## BiFeMn (P6̄2m)
SCAN results
near-Fermi-level density of states (DOS, window half-width ≈ 0.2 eV): 0.668 states/eV per atom
spin polarisation of the electronic states near the Fermi level: -26.61 %
maximum spin magnetic moment on a single atom: 3.912 μB

## WSiC₂ (P4̄m2)
PBEsol results
Debye temperature (elastic): 427.1 K

## IrAg₆Co₅ (P3m1)
BLYP results
near-Fermi-level density of states (DOS, window half-width ≈ 0.4 eV): 0.880 states/eV per atom
spin polarisation of the electronic states near the Fermi level: -53.88 %
maximum spin magnetic moment on a single atom: 1.786 μB

## NbTaN₂ (P6̄m2), +2% biaxial strain parallel to (0001)
PBE results
near-Fermi-level density of states (DOS, window half-width ≈ 0.2 eV): 0.213 states/eV per atom
average Fermi velocity: 4.593 10⁵ m/s
elastic strain energy: 18.42 meV per atom
average in-plane stress (σ_xx + σ_yy)/2 (tensile > 0): 13.59 GPa

## Mo2VReS8 (P-6m2)
r2SCAN+rVV10 results
net magnetic moment μ: 0.13 μB/atom

## HgGeSb₂ (R3m), uniaxially strained by +1.6% along [0001]
MACE-MPA-0 (machine-learned potential) results
mean atomic volume: 33.6 A^3/atom

## MoWSe₃Te (P3m1), uniaxially strained by -2.25% along [11̄00]
PBE+D3(BJ) results
average transverse strain: 0.406 %

## CrSSe (P3m1), ε_biax = -4.5% in the (0001) plane, all other strains zero
LDA results
net magnetic moment μ: 0.67 μB/atom